DFT results

## hydroxylated rutile-phase SnO$_2$(110) with 4.7 on-top OH and 4.7 bridging OH per square nanometre, adsorbed product of the step O-H* + SiH3(NiPr2) → O-SiH3* + HNiPr2, at a coverage of 0.78/nm²
r2SCAN on r2SCAN+rVV10 geometries results
remark: the product may have lower forms
vacuum-level shift upon adsorption (vs. the adsorbate-free surface): 0.09 eV

## rutile GeO$_2$ (P42/mnm) doped with Sb on 6.25% of the Ge sites (2.2×10²¹ cm⁻³), periodic dopants in the neutral charge state, lattice vectors of the r2SCAN-relaxed undoped host, spin-orbit effects omitted
DFT (r2SCAN) results
remark: not checked against measurements
number of delocalised electrons contributed per dopant: 1

## (NH$_2$ + H)/Si(100)-(2×1) (one pair per dimer, all NH$_2$ on one side of the row), N atom (bonded to 2 C and Zr; accepting an H bond from N; one of 4 alike) of intact adsorbed Zr(NMe2)4, at a coverage of 0.85/nm²
PBEsol ΔSCF on r2SCAN+rVV10 geometries results
remark: its lab check passed, but had no case like this
N 1s core ionization energy (relative to the vacuum level of the surface with no adsorbate, calibrated using one experimental peak): 401.72 eV

## Ti(0001) (clean surface), ordered monolayer of the thiol C10H5F17S (R-SH → RS* + ½ H2, R = 1H,1H,2H,2H-perfluorodecyl), 3.37 × 10¹⁴ molecules/cm², 1 per cell
r2SCAN+rVV10 on rev-vdW-DF2 geometries results
remark: this kind of calculation missed its lab check; r2SCAN+rVV10's magnetism here may be an artefact; such changes were mostly too negative; without spin, though the layer may be magnetic
ΔWF upon coating: -1.73 eV

## interstitial H in loosely packed, low-density amorphous InGaZnO$_4$ (5.53 g/cm³), simulation cell of 168 atoms, sample ID 6
r2SCAN + transition-state theory results
remark: a learned potential made the glass; not checked against measurements
proton/deuteron diffusivity ratio (100 °C): 5.0

## A-type La$_2$O$_3$, N substituting for O, overall spin moment 0 μB when the defect charge is +5, 1 μB when it is +4
DFT (r2SCAN) results
remark: an unsure charge correction; the host also self-traps holes; such barriers missed their lab check, and real ones can be far lower
classical activation energy for hole capture at charge +4, from the CC diagram: 0.15 eV
Marcus barrier height for hole trapping at the defect with charge +4: 0.15 eV

## tetragonal (P42/nmc) HfO2 with Y on 12.5% of the cation sites and compensating vacancies on 3.12% of the O sites, clamped to the polar phase's (001) plane at +2% biaxial strain, in its own lowest orientation, one quasi-random Hf28Y4O62 cell
DFT-LDA results
remark: not checked against measurements; the tetragonal cell is distorted, and is tetragonal only on average
average high-frequency dielectric constant ε$_∞$: 4.91

## low-cristobalite SiO$_2$(101) (single-silanol coverage: 4.9 nm⁻²), band of the bend of CH bonded to two C and Ru (the 8th highest in wavenumber of 8 such; 2 modes per cell) at the reacting site after the step Ru(chd)(CO)3 → Ru(chd)(CO)2* + CO (chd = 1,3-cyclohexadiene), lateral cell size 1.6 nm²
rev-vdW-DF2 results
remark: not checked against measurements; the product may have lower forms
I$_{IR}$ per cell (E ⊥ surface): 11 km/mol